Simulation summary

| Compound | Space group | System | Method | Remark | Result |
|---|---|---|---|---|---|
| KLa2RuO6 | C2/m | - | HSEsol | not the ground state | magnetic moment 0.30 μB per atom |
| TiTa | P4/mmm, No. 123 | - | PBEsol | - | formation energy 0.11 eV per atom |
| ScCuSi | P63/mmc, No. 194 | -1.6% biaxial strain parallel to (0001) | PBEsol | - | lowest optical phonon at the zone centre (negative if imaginary) -149.2 cm⁻¹ |
| ZrNi2In | Fm-3m, No. 225 | fixed TiNi2In cell | PBEsol | - | magnetic moment 0.00 μB per atom |
| SrCu2Ga | C2/m, No. 12 | - | PBEsol | - | lowest optical phonon at the zone centre (negative if imaginary) 70.46 cm⁻¹ |
| RuCuGa | P4/nmm | - | MS-B86bl | - | calculated band gap 0.00 eV |
| MnRu2Ga | R-3m, No. 166 | - | vdW-DF2 | - | density of states within about 0.4 eV of the Fermi level 0.477 states/eV per atom; largest spin moment on one atom 2.607 μB |
| NiCuAl | Cmcm, No. 63 | -2.4% biaxial strain parallel to (010) | PBEsol | - | lowest optical phonon at the zone centre (negative if imaginary) 95.36 cm⁻¹ |
| CsGeSbCl6 | P312, No. 149 | - | r²SCAN | - | electron effective mass 0.88 electron masses |
| RhNiCuIn | F-43m, No. 216 | - | PET-OMat-S (machine-learned potential) | - | volume 14.3 Å³ per atom |
| Hf3GeO8 | I-42m, No. 121 | - | AM05 | - | volume 10.6 Å³ per atom |
| NaBC | P63/mmc, No. 194 | - | LDA | doubtful | mean electronic relative permittivity 8.754; long-wavelength refractive index (mean over directions) 2.959 |
| TiBiTe2 | P-6m2 | - | r²SCAN | - | magnetic moment 0.20 μB per atom |
| RuPt | P4/mmm | +3.6% shear strain between [100] and [001] | optB88-vdW | - | density of states within about 0.2 eV of the Fermi level 1.465 states/eV per atom; mean Fermi velocity 4.476 10⁵ m/s; energy relative to the unstrained cell 11.66 meV/atom; shear stress 6.812 GPa |
| Ga2Al3As4Sb | R3m, No. 160 | - | r²SCAN | - | lattice constant a 4.082 Å; lattice constant c 50.09 Å; density 4.424 g/cm³; mean distance to the nearest neighbour 2.474 Å |
| Zr2Zn3Ge | Pmm2, No. 25 | - | r²SCAN | - | density of states within about 0.2 eV of the Fermi level 0.402 states/eV per atom |